First-principles data

With DFT-LDA, we obtain for a scheelite-type BaO₄W(001) slab (I4₁/a) (slab thickness = 9.4 Å) (remark: doubtful: it includes the strain energy of another functional's geometry) a specific surface energy of 0.52 J m-2. With BEEF-vdW, we obtain for an Al₄Mg₂Sr₃(110) slab (C2/m) (slab thickness = 8.8 Å) (remark: doubtful: it includes the strain energy of another functional's geometry) a specific surface energy of 0.56 J m-2. Calculations on a Ca₂CuNiSn₄(010) slab (Amm2) (slab thickness = 6.5 Å) with PET-OMat-S (machine-learned potential) (remark: doubtful: the cell's symmetry or starting geometry may have kept it from a lower structure) yield a specific surface energy of 0.62 J m-2. Calculations on a Ge₂MnZr(100) slab (P4/nmm) (slab thickness = 11.2 Å) with HSE (remark: doubtful: it includes the strain energy of another functional's geometry) yield a specific surface energy of 1.52 J m-2. Calculations on an Ag₃Mg₄Rh₂(101̄0) slab (P3̄m1) (slab thickness = 15.4 Å) with GGA-PBEsol yield a specific surface energy of 1.54 J m-2. Calculations on a Co₄Ni₅(001) slab (I4/mmm) (slab thickness = 5.2 Å) with EAM (force field) yield a specific surface energy of 1.97 J m-2. Calculations on the (0001) surface of Ag5Al2 (R-3m) (15.8 Å film) with GGA-PBEsol yield a specific surface energy of 1.02 J m-2. With MACE-MPA-0 (machine-learned potential), we obtain for an Al₆CuRu₃(010) slab (Amm2) (slab thickness = 6.5 Å) a specific surface energy of 1.49 J m-2. Calculations on a B₂NP(110) slab (Pmc2₁) (slab thickness = 12.5 Å) with HSE12 (remark: doubtful: it includes the strain energy of another functional's geometry) yield a specific surface energy of 0.49 J m-2. Calculations on an InMg₂Y₃(112̄0) slab (P3̄m1) (slab thickness = 10.6 Å) with rev-vdW-DF2 (remark: doubtful: it includes the strain energy of another functional's geometry) yield a specific surface energy of 1.10 J m-2. With PET-OMat-S (machine-learned potential), we obtain for an Au₂Si₂Th(100) slab (I4/mmm) (slab thickness = 6.5 Å) a specific surface energy of 1.10 J m-2. Calculations on a BiGa₂Sn₂(101) slab (I4/mmm) (slab thickness = 7.5 Å) with WC yield a specific surface energy of 0.47 J m-2. Calculations on the (100) surface of BaPd2GaSb (P4/nmm) (4.6 Å film) with HSE (remark: doubtful: it includes the strain energy of another functional's geometry) yield a specific surface energy of 0.65 J m-2. With GAM, we obtain for the (110) surface of Pd2NiAu (P4/mmm) (7.9 Å film) (remark: doubtful: it includes the strain energy of another functional's geometry) a specific surface energy of 1.16 J m-2. Calculations on the (100) surface of MnPdNiGa (I-4m2) (5.7 Å film) with HISS (remark: doubtful: it includes the strain energy of another functional's geometry) yield a specific surface energy of 1.57 J m-2. With r²SCAN, we obtain for a B₂CHoRh₂(100) slab (I4/mmm) (slab thickness = 3.7 Å) (remark: not the ground state) a specific surface energy of 1.77 J m-2. With r2SCAN+SOC, we obtain for the (11-20) surface of Ga4BAs3Sb2 (R3m) (8.0 Å film) a specific surface energy of 0.61 J m-2. With r2SCAN+D3(BJ)-ATM, we obtain for the (11-20) surface of In2O3 (R-3) (5.5 Å film) a specific surface energy of 1.39 J m-2. With LAK, we obtain for the (010) surface of MgAgInSe3 (Cm) (6.4 Å film) (remark: doubtful: it includes the strain energy of another functional's geometry) a specific surface energy of 0.46 J m-2. With BEEF-vdW, we obtain for a GeO₂(010) slab (Pna2₁) (slab thickness = 7.2 Å) (remark: doubtful: it includes the strain energy of another functional's geometry) a specific surface energy of 1.32 J m-2. With r²SCAN, we obtain for a Lu₂O₅Zr(010) slab (Cmcm) (slab thickness = 10.9 Å) a specific surface energy of 1.32 J m-2. Calculations on a LaNiPdSb₂(100) slab (P4/nmm) (slab thickness = 4.6 Å) with r²SCAN yield a specific surface energy of 0.77 J m-2. Calculations on a C₄Si₃Ti(010) slab (Cm) (slab thickness = 4.7 Å) with r2SCAN+D3(BJ)-ATM yield a specific surface energy of 2.63 J m-2. Calculations on an AuCsSSe₂(001) slab (C2/c) (slab thickness = 10.6 Å) with MS0 (remark: doubtful: it includes the strain energy of another functional's geometry) yield a specific surface energy of 0.09 J m-2.